Task: estimate the PBEsol (partly with r2SCAN force constants) + T-matrix result for Ga on C's site in 4H-SiC in P63mc (4H polytype, hexagonal (h) C site, charge +2, 3 unpaired electrons) (remark: not checked against measurements; the defect's scattering is probably a little low; a weak resonance can come from the cell's size; leaves out scattering by the defect's spin or reorientation; from a small supercell, whose images affect the defect strongly).
Answer: phonon-scattering resonance frequency f_res 3.8 THz